Simulation summary

We ran GAM on a (101̄0)-oriented surface of Yb₃AuIn₃Ge₂ (space group P6̄2m, No. 189) (thickness t = 18.9 Å) (remark: doubtful: it includes the strain energy of another functional's geometry) and found that its surface energy is 0.64 J/m2. We ran HSE06 on a (110)-oriented surface of Ru₂Rh₂NiAl₅ (space group P4mm, No. 99) (thickness t = 4.2 Å) and found that its work function is 4.79 eV. When a (100)-oriented surface of WRhPtNi (space group I4̄m2, No. 119) (thickness t = 9.5 Å) is calculated with r2SCAN-L (remark: doubtful: it includes the strain energy of another functional's geometry), the surface energy is 2.69 J/m2. When a (110)-oriented surface of Hf₄CN₃ (space group P4/mmm, No. 123) (thickness t = 11.3 Å) is calculated with MS0, the density of states within about 0.2 eV of the Fermi level is 0.268 states/eV per atom. We ran MACE-MPA-0 (machine-learned potential) on a (101)-oriented surface of NbCo₃Al₂ (space group P4/mmm, No. 123) (thickness t = 10.6 Å) and found that its surface energy is 2.40 J/m2. We ran MACE-MPA-0 (machine-learned potential) on a (110)-oriented surface of Co₂Pt (space group I4/mmm, No. 139) (thickness t = 3.7 Å) and found that its surface energy is 2.19 J/m2. When rock-salt erbium monosulfide is calculated with r²SCAN (remark: not the ground state), the density of states within about 0.4 eV of the Fermi level is 2.112 states/eV per atom, the spin polarisation near the Fermi level is -88.98 % and the largest spin moment on one atom is 2.493 μB. When Cd₂Zn₄S₂TeSe₃ (space group Cm, No. 8) is calculated with vdW-DF-C09, the energy of mixing from CdZn2STe2 and CdZn2SSe2 in the P3m1 structure is 4.441 meV/atom. We ran r²SCAN on Hf_{Ca} (next to 3 Ba, 1 Ca and 4 Sr) in Ba₂Sr₂Ca₃ (space group R3̄m, No. 166) (1 in every 12 substituted) and found that its substitution energy is 2.52 eV. We ran LDA on hafnium germanate (space group I4₁/amd, No. 141) and found that its theoretical band gap is 4.33 eV. When a (110)-oriented surface of β-nickel pyrophosphate (thickness t = 5.0 Å) is calculated with PBEsol (remark: not the ground state), the electron affinity is 6.06 eV. We ran HSE06 on Mo_{Y} in fergusonite yttrium tantalate (space group C2/c, No. 15) (1 in every 8 substituted) and found that its substitution energy is 7.06 eV.